Q: What does r2SCAN + spin-orbit coupling give for triclinic MoSb2O6 (P-1)?
A: The undoped conductivity over relaxation time (900 K) is 0.00019 ×10¹⁸ per Ω m s.

Q: What does HSE06 hybrid DFT give for SmAlGe (I41md)?
A: The undoped conductivity over relaxation time (a, 300 K) is 35 ×10¹⁸ per Ω m s, the undoped conductivity over relaxation time (a, 600 K) is 48 ×10¹⁸ per Ω m s, the undoped conductivity over relaxation time (a, 900 K) is 65 ×10¹⁸ per Ω m s, the undoped conductivity over relaxation time (c, 300 K) is 16 ×10¹⁸ per Ω m s, the undoped conductivity over relaxation time (c, 600 K) is 23 ×10¹⁸ per Ω m s and the undoped conductivity over relaxation time (c, 900 K) is 36 ×10¹⁸ per Ω m s.

Q: What does r2SCAN + spin-orbit coupling give for Ba2NBr (R-3m) (remark: The undoped crystal's own electrons and holes change the coefficient by 10 μV/K or more up to 10¹⁸ per cm³ at 900 K, and the second set's often at heavier doping and lower temperature too. Those values hang on the gap, and on giving electrons and holes the same relaxation time. r2SCAN usually makes a gap too narrow. HSE06 gives these bands a gap of 1.90 eV)?
A: The undoped conductivity over relaxation time (a, 900 K) is 0.012 ×10¹⁸ per Ω m s and the undoped conductivity over relaxation time (c, 900 K) is 0.0081 ×10¹⁸ per Ω m s.

Task: estimate the HSE06 + spin-orbit coupling result for Cu4SnP10 (R3m).
Answer: undoped conductivity over relaxation time (a, 600 K) 0.00017 ×10¹⁸ per Ω m s, undoped conductivity over relaxation time (a, 900 K) 0.014 ×10¹⁸ per Ω m s, undoped conductivity over relaxation time (c, 600 K) 0.00019 ×10¹⁸ per Ω m s and undoped conductivity over relaxation time (c, 900 K) 0.013 ×10¹⁸ per Ω m s

Q: What does r2SCAN + spin-orbit coupling give for hexagonal HoAgSn (P63mc) (remark: The undoped crystal's own electrons and holes change the coefficient by 10 μV/K or more up to 10²⁰ per cm³ at 300 K, up to 10²⁰ at 600 K and up to 10²¹ at 900 K, and the second set's often at heavier doping and lower temperature too. Those values, of which some even have their sign reversed, hang on the overlap, and on giving electrons and holes the same relaxation time. r2SCAN can close a real gap. In the DFT code and without spin-orbit coupling, HSE06 gives these bands no gap)?
A: The undoped conductivity over relaxation time (300 K) is 77 ×10¹⁸ per Ω m s, the undoped conductivity over relaxation time (600 K) is 77 ×10¹⁸ per Ω m s and the undoped conductivity over relaxation time (900 K) is 78 ×10¹⁸ per Ω m s.

Q: What does r2SCAN + spin-orbit coupling give for orthorhombic TlBr2 (Pnna)?
A: The undoped conductivity over relaxation time (900 K) is 0.00017 ×10¹⁸ per Ω m s.

Q: What does HSE06 + spin-orbit coupling give for orthorhombic Cu2ZnGeSe2S2 (Pmn21)?
A: The undoped conductivity over relaxation time (a, 900 K) is 0.00071 ×10¹⁸ per Ω m s, the undoped conductivity over relaxation time (b, 900 K) is 0.00040 ×10¹⁸ per Ω m s and the undoped conductivity over relaxation time (c, 900 K) is 0.00048 ×10¹⁸ per Ω m s.

Task: estimate the r2SCAN + spin-orbit coupling result for orthorhombic Sr2BiAlS5 (Cmc21).
Answer: undoped conductivity over relaxation time (a, 900 K) 0.00013 ×10¹⁸ per Ω m s, undoped conductivity over relaxation time (b, 900 K) 3.8e-05 ×10¹⁸ per Ω m s and undoped conductivity over relaxation time (c, 900 K) 3.4e-05 ×10¹⁸ per Ω m s

Task: estimate the r2SCAN + spin-orbit coupling result for triclinic TeSe3O (P1) (remark: The undoped crystal's own electrons and holes change the coefficient by 10 μV/K or more up to 10¹⁸ per cm³ at 900 K, and the second set's often at heavier doping and lower temperature too. Those values hang on the gap, and on giving electrons and holes the same relaxation time. r2SCAN usually makes a gap too narrow. HSE06 gives these bands a gap of 1.70 eV).
Answer: undoped conductivity over relaxation time (best conducting, 600 K) 5.2e-05 ×10¹⁸ per Ω m s, undoped conductivity over relaxation time (best conducting, 900 K) 0.0052 ×10¹⁸ per Ω m s, undoped conductivity over relaxation time (second, 600 K) 3.1e-05 ×10¹⁸ per Ω m s, undoped conductivity over relaxation time (second, 900 K) 0.0033 ×10¹⁸ per Ω m s, undoped conductivity over relaxation time (third, 600 K) 2.3e-05 ×10¹⁸ per Ω m s and undoped conductivity over relaxation time (third, 900 K) 0.0022 ×10¹⁸ per Ω m s

Q: What does r2SCAN + spin-orbit coupling give for AgVF6 (P42/mcm) (remark: The undoped crystal's own electrons and holes change the coefficient by 10 μV/K or more up to 10¹⁹ per cm³ at 900 K, and the second set's often at heavier doping and lower temperature too. Those values hang on the gap, and on giving electrons and holes the same relaxation time. r2SCAN usually makes a gap too narrow. HSE06 gives these bands a gap of 2.40 eV; The holes are so heavy that they may hop rather than move in bands, which the calculation assumes)?
A: The undoped conductivity over relaxation time (600 K) is 7.7e-05 ×10¹⁸ per Ω m s and the undoped conductivity over relaxation time (900 K) is 0.0050 ×10¹⁸ per Ω m s.

Task: estimate the r2SCAN + spin-orbit coupling result for tetragonal La2H5 (I41/amd) (remark: The undoped crystal's own electrons and holes change the coefficient by 10 μV/K or more up to 10²¹ per cm³ at 300 K, up to 10²¹ at 600 K and up to 10²¹ at 900 K, and the second set's often at heavier doping and lower temperature too. Those values, of which some even have their sign reversed, hang on the overlap, and on giving electrons and holes the same relaxation time. r2SCAN can close a real gap. HSE06 gives these bands no gap).
Answer: undoped conductivity over relaxation time (300 K) 110 ×10¹⁸ per Ω m s, undoped conductivity over relaxation time (600 K) 110 ×10¹⁸ per Ω m s and undoped conductivity over relaxation time (900 K) 110 ×10¹⁸ per Ω m s

Task: estimate the r2SCAN + spin-orbit coupling result for monoclinic Ta2PtSe7 (C2/m) (remark: The undoped crystal's own electrons and holes change the coefficient by 10 μV/K or more up to 10²⁰ per cm³ at 300 K, up to 10²¹ at 600 K and up to 10²¹ at 900 K, and the second set's often at heavier doping and lower temperature too. Those values, of which some even have their sign reversed, hang on the overlap, and on giving electrons and holes the same relaxation time. r2SCAN can close a real gap. HSE06 gives these bands no gap).
Answer: undoped conductivity over relaxation time (third, 300 K) 3.1 ×10¹⁸ per Ω m s, undoped conductivity over relaxation time (third, 600 K) 2.9 ×10¹⁸ per Ω m s and undoped conductivity over relaxation time (third, 900 K) 2.7 ×10¹⁸ per Ω m s